Computed values

Formula; Symmetry; Functional; Mean Bader charge (Na) [e]; Mean Bader charge (Ca) [e]; Mean Bader charge (Ta) [e]; Mean Bader charge (P) [e]
monoclinic Na5CaTaP4; No. 9; r2SCAN; 0.82; 1.44; 1.49; -1.76